Calculated properties

Calculations on monoclinic MgAg<sub>2</sub>Al<sub>2</sub> intermetallic (space group C2/m) with PET-MAD-S 1.6 (machine-learned potential) yield a lowest optical-branch frequency at the BZ center (negative for an imaginary mode) of 76.09 1/cm.
Calculations on tetragonal CuRbCs<sub>4</sub>O<sub>2</sub>Te (space group P4/mmm) (in the Cs<sub>4</sub>RbCuO<sub>2</sub>Se lattice) with DFT-r2SCAN (remark: doubtful) yield a static dielectric constant κ of 8.9.
With DFT (LDA), we obtain for rhombohedral YLiOSe (space group R3m) (remark: without LO-TO splitting) a top zone-centre optical mode of 385 1/cm.
Calculations on tetragonal TiNiPd<sub>2</sub> intermetallic (space group P4/mmm) (at 6 GPa) with DFT-r2SCAN yield a relative volume change of -2.751 %.
Calculations on ZnTe (space group P63mc) (at 2 GPa) with DFT-r2SCAN yield a lowest optical-branch frequency at the BZ center (negative for an imaginary mode) of 26.53 1/cm.
With DFT-PBEsol, we obtain for B20 manganese monosilicide a calculated band gap of 0.00 eV. As measured, it has a band gap of 0 eV (a metal, no gap).
With r²SCANh, we obtain for tetragonal GaCu<sub>2</sub>BTe<sub>4</sub> (space group I-4) a calculated band gap of 1.62 eV.
Calculations on rhombohedral silicon phosphide (space group R3m) with r²SCAN+D3(BJ) yield an E<sub>f</sub> of -0.17 eV/atom. As measured, SiP (Cmc21) has a formation enthalpy of -61.9 kJ/mol (298 K).